{"formula": "ordered Sc0.75In0.25N", "sg": "Pmmm", "case": "point defect Vac_In^0, 32-atom cell, from the pure elements", "xc": "GGA-PBEsol", "remark": "doubtful: it includes the strain energy of another functional's geometry", "defect formation energy [eV]": 4.60}